Simulation summary

formula; space group; system; theory; ¹³C hyperfine tensor eigenvalue with the smallest absolute value [MHz]; middle principal component of the carbon-13 HFC tensor (ordered by magnitude) [MHz]; principal ¹³C hyperfine coupling constant of largest magnitude [MHz]; core spin-polarisation contribution to the ¹³C Fermi contact term [MHz]
C; Fd-3m; Zn on C's site, charge -1, spin 1/2, about C3v symmetry, nucleus: C with 3 C at 1.49 to 1.51 Å and 1 Zn at 1.78 Å, 2.93 Å from the atom with the most spin, mean of 3 alike; HSE06; 0.13; -0.40; 18.6; -6.73
3C-carborundum; F-43m, #216; (Al(Si)–Al(Si)) defect complex, 3C polytype, charge -1, spin 1/2, about C2v symmetry, nucleus: C with 2 Si at 1.83 Å and 2 Al at 2.01 Å, with the most spin; HSE06; -11.7; -12.2; 106; -45.3